DFT results

PBEsol on r2SCAN+rVV10 geometries predicts that a free-standing (100) slab of tetragonal (P42/nmc) HfO2 with 8 cation layers (Miller indices referred to a 3.6 × 3.6 × 5.2 Å cell, 3 HF adsorbed per 37 Å² surface cell on each side) (remark: not checked against measurements; it may have no barrier to the lower form; sensitive to the arrangement of H; only metastable) has an absolute vacuum-level difference between the two surfaces of 0.00 eV. r2SCAN+rVV10 gives a free-standing (100) film of 8 cation layers cut from tetragonal (P42/nmc) Hf0.5Zr0.5O2 (indexed on a 3.6 × 3.6 × 5.2 Å cell, Hf and Zr in alternate planes, with 1 × (O replaced by NH) on each face per 37 Å² cell) (remark: not checked against measurements; the film left that phase as it relaxed, and what it became depends on the search; sensitive to the arrangement of H) an absolute vacuum-level difference between the two surfaces of 0.00 eV. LDA on r2SCAN+rVV10 geometries gives a free-standing ZrO2 slab (parent phase: monoclinic P21/c, orientation: (100), cation layers: 6) (1 HF(ads) per side per cell, cell area 28 Å²) (remark: not checked against measurements; sensitive to the arrangement of H) an absolute vacuum-level difference between the two surfaces of 0.00 eV. r2SCAN on r2SCAN+rVV10 geometries predicts that an unsupported 6-cation-layer slab model of the brookite TiO2 (001) surface (O exchanged for NH on both surfaces at 2 per 50 Å² each, indexed to lattice parameters 9.2, 5.4 and 5.1 Å) (remark: not checked against measurements; sensitive to the arrangement of H) has an absolute vacuum-level difference between the two surfaces of 0.01 eV.